Simulation summary

Task: estimate the r2SCAN result for Ag3InAl2Se6 (space group #82) (pressurized to 6 GPa).
Answer: harmonic average of the effective mass of holes over crystal directions 0.470 m_0

Task: estimate the r2SCAN+D3(BJ) result for C4H8N2O4 (space group #12) (shear strain of +3.6% between the [100] and [010] directions) (remark: doubtful).
Answer: harmonic average of the effective mass of holes over crystal directions 5.544 m_0

Q: What does r2SCAN give for BaZrPbO5 (space group #15)?
A: The harmonic average of the effective mass of holes over crystal directions is 0.746 m_0.

Q: What does rMS-RPBEl give for ordered In0.5Al1.5S0.5Te2.5 (space group #8) (pressurized to 4.5 GPa) (remark: doubtful)?
A: The harmonic average of the effective mass of holes over crystal directions is 0.685 m_0.

Task: estimate the LAK result for Ca4Hf3O10 (space group #139).
Answer: harmonic average of the effective mass of holes over crystal directions 1.407 m_0

Q: What does OFR2 give for ordered Ga0.6Al0.4P0.8Sb0.2 (space group #44) ((001) biaxial strain, ε_∥ = +4.5%, ε_⊥ = 0)?
A: The harmonic average of the effective mass of holes over crystal directions is 0.210 m_0.

Task: estimate the rSCAN result for ZnAl4Sb4S (space group #160).
Answer: harmonic average of the effective mass of holes over crystal directions 0.229 m_0

Q: What does BEEF-vdW give for n-decane (C10H22) (remark: doubtful)?
A: The harmonic average of the effective mass of holes over crystal directions is 2.166 m_0.

Q: What does rVV10 give for SnAt2 (space group #166) (fixed PbAt2 cell)?
A: The harmonic average of the effective mass of holes over crystal directions is 0.418 m_0.

Q: What does r2SCAN+D3(BJ) give for C22H14N2O2S (space group #15) (+1.6% biaxial strain parallel to (100)) (remark: doubtful)?
A: The harmonic average of the effective mass of holes over crystal directions is 6.773 m_0.

Q: What does optB88-vdW give for LaAuO2 (space group #58) ((010) biaxial strain, ε_∥ = +1.5%, ε_⊥ = 0) (remark: doubtful)?
A: The harmonic average of the effective mass of holes over crystal directions is 1.064 m_0.

Q: What does GLLB-SC give for Li8ZrSnO8 (space group #38) (remark: doubtful)?
A: The harmonic average of the effective mass of holes over crystal directions is 6.529 m_0.

Task: estimate the r2SCAN result for Zn2HgS2Te (space group #119) (pressurized to 3 GPa).
Answer: harmonic average of the effective mass of holes over crystal directions 0.227 m_0

Task: estimate the PBEsol result for AlB4N5 (space group #119) (-1.5% biaxial strain parallel to (100)) (remark: doubtful).
Answer: harmonic average of the effective mass of holes over crystal directions 0.933 m_0

Task: estimate the r2SCAN result for Li2MgPbS4 (space group I-4).
Answer: harmonic average of the effective mass of holes over crystal directions 0.837 m_0

Task: estimate the PBEsol result for RbIn3I4 (space group #65) (remark: doubtful).
Answer: harmonic average of the effective mass of holes over crystal directions 0.234 m_0

Task: estimate the r2SCAN+rVV10 result for C8H6I2N2 (space group #29).
Answer: harmonic average of the effective mass of holes over crystal directions 2.383 m_0

Q: What does LDA give for CaSbO3 (space group C2/m) (on the lattice of SrSbO3)?
A: The harmonic average of the effective mass of holes over crystal directions is 1.204 m_0.

Task: estimate the PBEsol+D3 result for cubic spinel Ge3N4 (remark: doubtful).
Answer: harmonic average of the effective mass of holes over crystal directions 0.899 m_0

Q: What does r2SCAN+D3(BJ) give for C10H10Br2O2 (space group #9)?
A: The harmonic average of the effective mass of holes over crystal directions is 3.057 m_0.

Q: What does r2SCAN+D3(BJ)-ATM give for K3Na2AuO2Te (space group #115)?
A: The harmonic average of the effective mass of holes over crystal directions is 1.490 m_0.

Task: estimate the r2SCAN+D3(BJ) result for C16H11ClO (space group P1).
Answer: harmonic average of the effective mass of holes over crystal directions 2.615 m_0

Task: estimate the PBEsol result for NaPbCoH6 (space group #216) (remark: doubtful).
Answer: harmonic average of the effective mass of holes over crystal directions 1.552 m_0

Q: What does HLE16 give for Mn2GeBr6 (space group #163) (remark: doubtful)?
A: The harmonic average of the effective mass of holes over crystal directions is 5.054 m_0.

Task: estimate the r2SCAN+SOC result for tetragonal scheelite BiVO4 (+0.8% biaxial strain parallel to (001)).
Answer: harmonic average of the effective mass of holes over crystal directions 1.143 m_0, strain energy E_s 1.112 meV atom⁻¹ and average in-plane stress (σ_xx + σ_yy)/2 (tensile > 0) 1.732 GPa

Task: estimate the HLE16 result for ordered RbKZnSn0.5Si0.5 (space group #38).
Answer: harmonic average of the effective mass of holes over crystal directions 1.647 m_0

Task: estimate the PBEsol result for SrCuSeF (space group #129) ((001) biaxial strain, ε_∥ = +1.5%, ε_⊥ = 0) (remark: doubtful).
Answer: harmonic average of the effective mass of holes over crystal directions 0.617 m_0

Task: estimate the PBEsol result for MgNa2SnTe4 (space group I-4).
Answer: harmonic average of the effective mass of holes over crystal directions 0.466 m_0, single-crystal elastic constant C11 37.71 GPa, single-crystal elastic constant C12 19.40 GPa, single-crystal elastic constant C13 16.97 GPa and single-crystal elastic constant C33 12.16 GPa

Task: estimate the PBEsol result for CaGa2Te4 (space group P-42m) (remark: doubtful).
Answer: harmonic average of the effective mass of holes over crystal directions 0.848 m_0

Q: What does r2SCAN give for Ca4TaNbO9 (space group #158) (remark: doubtful)?
A: The harmonic average of the effective mass of holes over crystal directions is 6.069 m_0.

Q: What does PBEsol give for ordered Al0.5Ga0.5N (space group #156) (uniaxially strained by +2.4% along [0001])?
A: The harmonic average of the effective mass of holes over crystal directions is 0.561 m_0, the strain energy E_s is 6.679 meV atom⁻¹ and the uniaxial tensile stress (negative in compression) is 8.320 GPa.

Task: estimate the HSE06 result for CsSrCO3F (space group P-6m2) (-3% biaxial strain in the (11-20) plane, other dimensions held) (remark: doubtful).
Answer: harmonic average of the effective mass of holes over crystal directions 2.039 m_0